Simulation summary

AlSiTe (R-3m) / optB88-vdW / electron band mass: 0.39 m_e
Rb3NaI8 (Cm) / hybrid DFT (HSE06) (remark: doubtful) / electron band mass: 0.43 m_e